DFT results

Formula; Space group; Case; Functional; Volume [Å³/atom]
Zr2MoSiC4; P3m1; -; MACE-MPA-0 (machine-learned potential); 14.2
SrPdCu₄; P6̄m2, No. 187; -1.5% (0001) biaxial strain; PET-MAD-S 1.6 (machine-learned potential); 15.9
WNbS₄; P6̄m2, No. 187; -; r2SCAN+D3(BJ); 18.6
Co₂Pt₅Ge₃Si₅; R3m, No. 160; -; PET-OMat-S (machine-learned potential); 16.5
CuInSbTe₄; Imma, No. 74; -; r2SCAN+D4; 30.3
InAlPSb; P3m1; -; DFT-r2SCAN; 27.5
Ti₃Si₅Ge; C2, No. 5; uniaxial [100] strain of -2.25%; CHGNet 0.3.0 (machine-learned potential); 14.4
ZrPd3Ge2Si2; Pm; -; DFT-PBEsol; 15.8